monoclinic TaW$_2$ (C2/m) / OFR2 (remark: doubtful: it includes the strain energy of another functional's geometry) / ΔE$_f$ -0.1 eV per atom
TiTa2Ru4Al, (110) film, about 9 Å thick, with Ir for the outermost Al / LDA / E$_{vac}$ − E$_F$ 4.7 eV
cubic SrMgRh$_4$ (F-43m) / HSE03 / density of states within about 0.4 eV of the Fermi energy 0.675 states/eV per atom
orthorhombic La$_2$Cu$_2$Ga (Immm) / PBEsol / density of states within about 0.2 eV of the Fermi energy 0.956 states/eV per atom / Hill shear modulus 20.42 GPa / Young's modulus E in the Hill approximation 55.79 GPa / Poisson's ratio (Voigt–Reuss–Hill average) 0.366 / longitudinal acoustic velocity (polycrystalline average) 3.597 km/s / polycrystalline transverse sound velocity 1.653 km/s
D024 TiPd$_3$, As on the Pd site (site 2 of 2), 1 in 36 / r²SCAN (remark: doubtful: the average over energy may be far from the value at the Fermi level itself, and can even change the other way) / density of states within about 0.4 eV of the Fermi energy 0.662 states/eV per atom
monoclinic cobalt metagermanate, Ga on the Ge site, 1 in 8 / PBEsol / substitutional energy -0.7 eV
tetragonal Ag$_3$Te (I4/mmm), (1 0 0) surface, 6.4 Å film / r²SCAN / avg. NN distance r$_{NN}$ 2.771 Å / height difference between the highest and lowest nuclei in the film 5.193 Å / minimum atomic pair distance r$_{min}$ 2.668 Å
orthorhombic TaNb$_3$Ir$_5$ (Imm2) / MACE-MPA-0 (machine-learned potential) / Hill shear modulus 108.1 GPa / Young's modulus E in the Hill approximation 286.3 GPa / ω$_{max}$(Γ) of the simulation cell 203.8 cm^-1 / mixing energy relative to Ta$_4$Ir$_5$ and Nb$_4$Ir$_5$ in the I4/mmm structure -6.904 meV/atom / Poisson's ratio (Voigt–Reuss–Hill average) 0.324 / longitudinal acoustic velocity (polycrystalline average) 5.027 km/s
CrRu5Si4 (P4/mmm), neutral Ru vacancy (site 2 of 3), 40-atom cell, from the pure elements / r²SCAN (remark: not the ground state) / defect formation enthalpy ΔH$_f$ 2.1 eV
trigonal CsFeGaF$_6$ (P312), (11-20) surface, 10.8 Å film / HISS / calculated bandgap energy 5.0 eV
tetragonal Ag$_4$CuIn (P4/mmm), Au on the Ag site (13-fold site), 1 in 16 / HSE06 / substitutional energy -0.3 eV
trigonal Ru$_4$Co$_9$Cu (P3m1) / LDA / density of states within about 0.4 eV of the Fermi energy 1.158 states/eV per atom / spin polarization P close to the Fermi level -14.28 % / maximum local spin moment 1.663 μ_B
Hf3ZrN2 (C2/m), neutral Zr vacancy, 36-atom cell, from the pure elements / PET-MAD-S 1.6 (machine-learned potential) / defect formation enthalpy ΔH$_f$ 3.2 eV
monoclinic ordered In$_{0.4}$Al$_{0.6}$P$_{0.4}$As$_{0.6}$ (C2) / r²SCAN / calculated bandgap energy 1.8 eV
hexagonal SrAu$_2$Ga (P6$_3$/mmc), (10-10) surface, 11.7 Å film / HSE06 / calculated bandgap energy 0.0 eV
MoVSe2Te2 (P3m1), Sb substituting for Mo, 1 in 4 / r2SCAN+rVV10 / substitutional energy 3.7 eV
tetragonal Ru$_2$Co$_2$CuAl$_5$ (P4/mmm), neutral Ru on the Al site (next to 6 Al, 4 Cu and 4 Ru), 40-atom cell / LDA / density of states within about 0.4 eV of the Fermi energy 0.559 states/eV per atom
orthorhombic Mg$_2$In$_5$Bi (Pbam), neutral In vacancy (site 1 of 3), 32-atom cell, from the pure elements / PET-OMAD-S (machine-learned potential) / defect formation enthalpy ΔH$_f$ 0.3 eV
Sr$_2$Ag$_2$In, film with its surfaces parallel to the (101) planes, about 9 Å thick (on the ordered crystal's own axes), with Na for the outermost Sr / rev-vdW-DF2 (remark: doubtful) / density of states within about 0.2 eV of the Fermi energy 0.649 states/eV per atom
β-molybdenum diboride (R-3m), Al on the Mo site, 1 in 8 / HSE06 (remark: doubtful: it includes the strain energy of another functional's geometry) / substitutional energy 1.6 eV
tetragonal Y$_4$Ge$_2$N (I4/mmm), Sn on the Ge site, 1 in 10 / TM / density of states within about 0.4 eV of the Fermi energy 0.624 states/eV per atom
tetragonal MgNiP (P4/nmm), (1 0 0) surface, 9.4 Å film / SCAN+rVV10 / E$_{vac}$ − E$_F$ 4.3 eV
In2GaAl4P7 (Imm2), Cd substituting for In, 1 in 4 / r²SCAN / substitutional energy 1.2 eV
triclinic AuGaTe$_3$ (P-1), (0 1 0) surface, 19.2 Å film / BLYP / electron affinity (EA) 4.2 eV
monoclinic calcium strontium orthosilicate (P2$_1$/m), Sb on the Si site, 1 in 4 / vdW-DF2 / calculated largest E$_g$ near the Fermi energy 2.339 eV / calculated energy of the lowest unoccupied state relative to the highest occupied state 0.557 eV
tetragonal LaCoGeN (P4/nmm), (1 0 0) surface, 3.8 Å film / HSE06 / density of states within about 0.2 eV of the Fermi energy 0.240 states/eV per atom / spin polarization P close to the Fermi level 60.85 % / maximum local spin moment 1.932 μ_B
rhombohedral magnesium nitride (R-3c), (11-20) surface, 10.8 Å film / r2SCAN+D3(BJ) / ionization energy 2.9 eV
orthorhombic Au$_{12}$In$_3$Bi (Amm2), neutral Au vacancy (site 4 of 7), 32-atom cell / r²SCAN / mean radial displacement of the defect's first coordination shell (positive outward) -0.074 Å / maximum atomic displacement in the host lattice 0.340 Å
tetragonal BaFeP (P4/nmm), neutral Ba vacancy, 24-atom cell / HSE12s / density of states within about 0.4 eV of the Fermi energy 0.540 states/eV per atom
Cs2AuBi (Cmcm) / HSE06 / calculated largest E$_g$ near the Fermi energy 1.331 eV / calculated energy of the lowest unoccupied state relative to the highest occupied state 1.331 eV
monoclinic Pt$_5$PdCo$_5$Ni (Cm) / r²SCAN / conventional unit cell angle β 122.8 deg / average distance from Ni to its 12 nearest neighbors 2.665 Å / average distance from Co to its 12 nearest neighbors 2.664 Å
monoclinic Hf$_2$VS$_3$Se$_3$ (Cm), two-dimensional crystal, 2 layers / rVV10 / magnetic moment 0.1 Bohr magnetons per atom